Formula & Space group & System & Functional & Remark & Result & experiment \\
\hline
cubic niobium metal (001) surface & Im-3m, cubic & 13.2 Å slab & EAM (force field) & - & surface energy 2.36 J/m² & Nb (Im-3m): mean surface energy 2.21 J/m² (at melting point, in vacuum, zero creep) \\
SnSSe & Imma & neutral Sn-on-Se antisite, 24-atom cell, from the pure elements & PET-OMat-S (machine-learned potential) & - & formation energy 0.95 eV & - \\
orthorhombic aluminium niobate (010) surface & Pbcn, orthorhombic & 16.9 Å slab & DFT (PBEsol) & - & ionization potential 6.83 eV & - \\
tetragonal bismuth niobium vanadium oxide Bi2NbVO8 (100) surface & I-4m2, tetragonal & 7.4 Å slab & DFT (r2SCAN) & - & calculated band gap 3.43 eV & - \\
Al4ZrTiO10 & Amm2 & - & DFT-LDA & - & hole mass (harmonic mean over directions) 1.068 m_e & - \\
Mg2SSe & R3m & neutral Se-on-S antisite (site 2 of 2), 32-atom cell, from the pure elements & DFT (r2SCAN) & - & formation energy 0.38 eV & - \\
8H-ZnS & P63mc & neutral Zn vacancy (site 2 of 4), 48-atom cell & DFT (r2SCAN) & doubtful: the moment doesn't fit the electron count, so bands are partly filled on this k-mesh & net spin moment of the cell 1.58 μB; largest spin moment on one atom 0.212 μB & - \\
CdGeBr4Cl2 & - & 2D form & DFT (PBE) & - & mean electron effective mass 1.88 electron masses & - \\
trigonal ordered HfSe1.5Te0.5 & P3m1, trigonal & S atom occupying a Se lattice site (S_Se) (site 3 of 3), 1/12 substitution & DFT-LDA & doubtful: it includes the strain energy of another functional's geometry & substitution energy -0.73 eV & - \\
monoclinic bismuth disulfide (001) surface & C2/m, monoclinic & 13.2 Å slab & PET-OMat-S (machine-learned potential) & - & surface energy 0.10 J/m² & - \\
rhombohedral ordered Ge0.5Si2.5N4 & R-3m, rhombohedral & neutral Si monovacancy (V_Si) (4-fold site), 28-atom host supercell, chemical potentials taken from the elemental phases & MACE-MPA-0+D3(BJ) (machine-learned potential) & - & formation energy 8.67 eV & - \\
monoclinic scandium indium aluminum nitride ScIn3Al2N6 & Cm, monoclinic & - & DFT (PBEsol) & - & lattice constant a 12.39 Å; lattice constant b 3.368 Å; lattice constant c 8.015 Å; density 5.404 g/cm³; mean distance to the nearest neighbour 1.984 Å; β of the conventional cell 104.3 ° & - \\